formula	symmetry	functional	ΔE_hull [meV/atom]	cohesive energy per atom [eV atom⁻¹]	density [g/cc]	energy of formation including the spin-orbit interaction [eV atom⁻¹]
K2Cd2PoO6	C2/m	r²SCAN	0.0	3.40	5.59	-1.241